r2SCAN, averaged at 300 K predicts that cubic Cs2CuSbCl6 (space group Fm-3m) has an average hole effective mass of 0.551 mₑ.